DFT results

compound, space group, system, method, remark, bulk elastic modulus [GPa]
BaMgPt2Si, I-4m2, -, PET-MAD-S 1.6 (machine-learned potential), -, 83
HgInGaTe4, I-4, -, r²SCAN, -, 28
HgBeZn2S4, R3m, -, PET-OMat-S (machine-learned potential), -, 66
Pb2Ge3, Imma, -, PET-OMAD-S (machine-learned potential), -, 43
IrPt2Fe, Pmmm, -, PET-OMat-S (machine-learned potential), not the ground state, 209
Ag4I3Br, I-42m, -, GFN1-xTB (tight binding), -, 40
Sn3SiGe, R3m, -, GFN1-xTB (tight binding), -, 64
Mg2AgInS4, I-42m, -, MACE-MPA-0 (machine-learned potential), -, 53
Gd3InO, P-4m2, -, SevenNet-l3i5 (machine-learned potential), -, 72
BaCdCO3F2, P6_3/m, -, SevenNet-0 (machine-learned potential), -, 47
Hg2ZnSe2Te, I-4m2, -, LDA, -, 57
YCuPdIn, F-43m, -, PET-OMat-S (machine-learned potential), -, 91
Ag3Al2GaS6, P31m, -, GGA-PBEsol, -, 84
ScAlN2, P2/m, -, GGA-PBEsol, -, 227
Sc2ZrGa, Pmmm, -, GGA-PBEsol, -, 77
Ti4VPd3, P4/mmm, -, GGA-PBEsol, -, 167
Ta2WAl9, Fmmm, -, MACE-MPA-0 (machine-learned potential), -, 161
MgPdZn2, I4/mmm, -, HSE06, -, 95
TaW2Mo, Immm, -, HISS, -, 303
pyrite-type RuS2, Pa-3, at 3 GPa, GGA-PBEsol, -, 212
B4NP3, P3m1, -, MACE-MPA-0 (machine-learned potential), -, 166
Mg2AlSi, Amm2, -, GGA-PBEsol, -, 57
Sc4Se3S, Pm-3m, -, PET-OMAD-S (machine-learned potential), -, 93
HfZr5C, Cm, -, GGA-PBEsol, -, 110